First-principles data

Crystal & System & Theory & Remark & Result \\
\hline
NbCl5 adsorbed on α-cristobalite SiO2(101) with 4.9 single silanols per nm² & coverage 0.61 per nm², intact & r²SCAN+rVV10 & - & adsorbate net charge from Bader analysis -0.04 e; vacuum level shift upon adsorption 0.18 eV \\
WF6 on clean Ge(100)-p(2×2) with buckled dimers & adsorbed as the whole molecule, 0.78 per square nanometre & r²SCAN+rVV10 & partly dissociated, with a bond stretched by over 18% & adsorbate net charge from Bader analysis -0.74 e; vacuum level shift upon adsorption 0.75 eV \\
WCl6 on (1×1)-H/Ru(0001), H at fcc sites & adsorbed as the whole molecule, 0.99 per square nanometre & r²SCAN+rVV10 & - & adsorbate net charge from Bader analysis -0.30 e; adsorbate-induced work-function shift, Δφ 0.79 eV \\
pyridine adsorbed on fluorinated bixbyite Y2O3(111), with 3.1 bridging F per nm² & adsorbed as the whole molecule, 0.52 per square nanometre & r²SCAN+rVV10 & - & adsorbate net charge from Bader analysis 0.01 e; vacuum level shift upon adsorption -0.32 eV \\
atomic Br adsorbed on Mo(110) precovered with 10.7 O per nm² & 1.12 nm² cell & rev-vdW-DF2 & the layer has a lower arrangement that the search missed & q_ads (Bader) -0.40 e; ΔWF on adsorption -0.06 eV; maximum harmonic vibrational wavenumber of the adsorbate 164 cm⁻¹ \\
surface-bound NH on aluminum-terminated RuAl(100) & - & rev-vdW-DF2 & - & q_ads (Bader) -1.44 e; ΔΦ_ads at an area of 1.07 nm² per adsorbate 0.11 eV; maximum harmonic vibrational wavenumber of the adsorbate 3319 cm⁻¹ \\
RhH(PF3)3 on P-precovered Rh(111) (5.1 P/nm²) & 1.57 nm² of surface per periodic cell & rev-vdW-DF2 & - & q_ads (Bader) -0.01 e; ΔWF on adsorption -0.11 eV; maximum harmonic vibrational wavenumber of the adsorbate 987 cm⁻¹ \\
Mo(C6H6)2 on the mono-H-terminated diamond(100)-(2×1) surface, one H per dimer atom & adsorbed as the whole molecule, 0.99 per square nanometre & r²SCAN+rVV10 & - & adsorbate net charge from Bader analysis -0.01 e; vacuum level shift upon adsorption -0.06 eV \\
CH3O* on Ni/Si-terminated NiSi(111) & - & rev-vdW-DF2 & - & q_ads (Bader) -0.81 e; ΔΦ_ads at an area of 1.16 nm² per adsorbate -0.25 eV; maximum harmonic vibrational wavenumber of the adsorbate 3019 cm⁻¹ \\
CH4 adsorbed on fluorinated rutile TiO2(110), with 5.2 terminal F and 5.2 bridging F per nm² & coverage 0.87 per nm², intact & r²SCAN+rVV10 & the surface is metastable, as it has a lower form & adsorbate net charge from Bader analysis 0.01 e; vacuum level shift upon adsorption -0.04 eV \\
surface-bound OH on aluminum-terminated Al3Ta(110) & - & rev-vdW-DF2 & - & q_ads (Bader) -0.95 e; ΔΦ_ads at an area of 1.4 nm² per adsorbate -0.07 eV; maximum harmonic vibrational wavenumber of the adsorbate 3572 cm⁻¹ \\
HfBr4 on an otherwise clean Cu(111) surface & adsorbed as the whole molecule, 1.14 per square nanometre & r²SCAN+rVV10 & - & adsorbate net charge from Bader analysis -0.26 e; adsorbate-induced work-function shift, Δφ -0.14 eV \\